Simulation summary

crystal	symmetry	system	theory	remark	result
a 3-layer stack of WSi2N4 in AbBcBbA BcCaCcB AbBcBbA stacking	-	sites lettered from the bottom, anions in capitals	r²SCAN+rVV10	not checked against measurements	calculated band-gap energy 2.10 eV
otherwise hydrogen-terminated GaN(0001) surface with one substitutional indium atom on the nearest same-sublattice top-layer site not bonded to the reaction site	-	reaction NH3(g) + CH3* → NH2* + CH4(g) (exchange with a surface group; the molecule's H atom bonds to the surface group's C atom, and the rest of the molecule stays on the surface) at a surface Ga atom, three out of four top-layer atoms carry H, as does an Ga next to the site, 1.05 nm² simulation cell	transition-state theory on ωB97M-V//r²SCAN+rVV10	not checked against measurements	log10 r (r in s⁻¹ per free site), from the gas phase at 1 Torr and 700 °C 3.1; log10 r (r in s⁻¹ per free site), from the gas phase at 1 Torr and 900 °C 2.9; log10 r (r in s⁻¹ per free site), from the gas phase at 1 Torr and 1100 °C 2.8; log10(k/s⁻¹) from the adsorbed state at 700 °C 4.7; log10(k/s⁻¹) from the adsorbed state at 900 °C 6.1; log10(k/s⁻¹) from the adsorbed state at 1100 °C 7.1
methylated amorphous SiO2 with 2.8 Si-CH3/nm² and 1.4 OH/nm² (model of SiOCH)	-	reaction [C4H10O3Si]H* + RuO4 → [C4H10O3Si]ORuO2(OH)* at a full inhibitor layer of butyltrihydroxysilane (bound by Si(nBu)(OH)3 → SiC4H11O3* + H*; 2.8 per nm²), 1.45 nm² slab cell, gas phase at 10 Pa	transition-state theory on rev-vdW-DF2//r²SCAN+rVV10	not checked against measurements; an unconfirmed saddle; one patch of a glass that a learned potential made; the slab may have a lower form; with estimated vibrations	Arrhenius activation energy of the reaction from the adsorbed state at 250 °C 0.85 eV; log10[k(250 °C)/s⁻¹] for the adsorbed precursor state reacting 4.2; common logarithm of the rate coefficient for the reverse process (per second) at 250 °C 2.5; log10 of the site-normalized forward reaction rate in s⁻¹ at 250 °C, treating the reaction as irreversible -4.0
overlayer of N(CH3)2 on the TiSi2(131) slab terminated by both Si and Ti atoms (Strukturbericht C54, bulk axes a < b < c)	-	1.11 nm² of surface per periodic cell	optB88-vdW//rev-vdW-DF2	not checked against measurements; the surface itself rearranges; a forced packing, past saturation	mean formation energy per adsorbate at 7.2 per nm², referenced to CH4(g), NH3(g) and H2(g) 2.10 eV
bare wurtzite ZnO(10-10)	-	reaction HfCl3* → HfCl2* + Cl* (further dissociation; following HfCl4 → HfCl3* + Cl*; the grafted Hf is bonded to three O of the surface), 1.34 nm² cell	r²SCAN+rVV10	not checked against measurements	energy of reaction -0.42 eV; reaction energy for forming the product at the most favorable site found -1.83 eV
gas-phase ion-pair formation e⁻ + TaCl2(OEt) → TaCl2⁻ + OEt⁺ (rearranged) + e⁻	-	-	PBE0-D3(BJ)//ωB97X-D3(BJ)	not checked against measurements; a ground state's spin is unsure	thermochemical threshold at 0 K 9.90 eV
bixbyite In2O3	Ia-3	Zr on In's site, C2-symmetric In site, charge +1, no free-carrier scattering, 1e20 defects/cm³	r²SCAN + T-matrix and Boltzmann transport	this method missed its lab check on dopants that give free carriers	mean phonon-defect scattering rate at 0.5 THz (mass perturbation only) 0.00066 ns⁻¹; mean phonon-defect scattering rate at 1 THz (mass perturbation only) 0.010 ns⁻¹; mean phonon-defect scattering rate at 1.5 THz (mass perturbation only) 0.055 ns⁻¹; mean phonon-defect scattering rate at 2 THz (mass perturbation only) 0.19 ns⁻¹; mean phonon-defect scattering rate at 3 THz (mass perturbation only) 1.3 ns⁻¹; mean phonon-defect scattering rate at 4 THz (mass perturbation only) 5.0 ns⁻¹
monoclinic HfO2(001)/amorphous SiO2 stack	-	interstitial Hf (charge +2; 1.0 Å into the amorphous SiO2 from the interface; nearest its centre are Hf at 0.0 Å, O at 2.0 Å and O at 2.0 Å) in a stack	PBEsol on HSE06 geometries	atoms' shifts narrowly missed their lab check; one small model of the interface; includes a wider rearrangement of the stack; atoms move off their sites	initial-state O 1s core-level shift (CLS) in binding energy due to the defect for a single atom at 2.0 Å from its centre (3rd highest in value of 3 inequivalent sites there) 0.19 eV; defect-induced O 1s XPS binding energy shift in the initial-state approximation for an atom located 2.0 Å from the center of the defect, ranked 2nd of the 3 types there in descending order of value 0.34 eV; initial-state O 1s BE shift due to the defect for the atom with the highest of 3 distinct values 2.0 Å from its center 0.67 eV; defect-induced initial-state O 1s core-level shift for one atom 2.1 Å from the defect center 0.29 eV; defect-induced initial-state O 1s core-level shift for one atom 2.2 Å from the defect center 1.33 eV; defect-induced initial-state O 1s core-level shift for one atom 2.6 Å from the defect center 1.89 eV
Ti(NH2)Cl4* → TiCl4* + NH2* on N/Ti-terminated TiN(100)	-	-	r²SCAN+rVV10//rev-vdW-DF2	the same calculation in rev-vdW-DF2 missed its lab check	activation energy (Ea) relative to the adsorbed reactant state 1.19 eV
shorted capacitor of monoclinic (P21/c) Hf0.5Zr0.5O2 (001) between Ti-ended TiN(111) electrodes	-	8 cation planes thick, ordered alloy, clamped to the polar phase's lattice, twofold axis a along the polar phase's long axis, rock-salt TiN strained to fit the film, abrupt single-domain model, at the narrower of its two interfaces	r²SCAN+rVV10	not checked against measurements; the film reconstructed here	areal density of O(film)–Ti(electrode) contacts 22.7 per nm²; minimum O(film)–Ti(electrode) interatomic distance d_min 2.03 angstrom; average O(film)–Ti(electrode) bond length 2.17 angstrom; areal density of Hf(film)–Ti(electrode) contacts 11.4 per nm²; minimum Hf(film)–Ti(electrode) interatomic distance d_min 2.87 angstrom; average Hf(film)–Ti(electrode) bond length 3.14 angstrom
4H-SiC	P63mc, #186	Mo-on-Si substitution, 4H, q = +2, Si site (4 × C at 1.89–1.90 Å)	DFT (r2SCAN)	-	C Bader charge (one atom, 1.9 Å from the defect center) -2.17 e; average Bader charge of 3 C atoms 2.0 Å from the defect center -2.21 e; average Bader charge of 11 Si atoms 3.1 Å from the defect center 2.72 e
Ca/Nb co-doped rocksalt GaN with 4.17% Ca and 2.08% Nb on the cation sites	-	cell and ions relaxed to zero stress, single Ga45Ca2NbN48 SQS cell	HSE06 on r²SCAN+rVV10 geometries	the same calculation in r2SCAN+rVV10 missed its lab check	energy difference from the wurtzite phase, E − E_wurtzite 835.6 meV per formula unit